First-principles data

When the zirconium niobium molybdenum nitride ZrNb2MoN4 in P-3m1 ((11-20) plane strained biaxially by +2%, remaining dimensions unchanged) is calculated with PBEsol (remark: doubtful), the strain energy is 19.68 meV per atom.
When anatase TiO2 in I41/amd (-2% biaxial strain in the (001) plane) is calculated with PET-MAD-S 1.6+D3(BJ) (machine-learned potential), the strain energy is 8.211 meV per atom and the average of the two in-plane principal stresses (tension taken as positive) is -5.757 GPa.
We ran PBEsol on Ga3Al2As4Sb in R3m (biaxially strained by +2.4% in the (0001) plane) and found that its strain energy is 11.75 meV per atom and its average of the two in-plane principal stresses (tension taken as positive) is 3.226 GPa.
When the copper germanide Cu5Ge2 in R-3m ((0001) plane strained biaxially by -3.6%, remaining dimensions unchanged) is calculated with PBE (remark: doubtful), the strain energy is 34.70 meV per atom.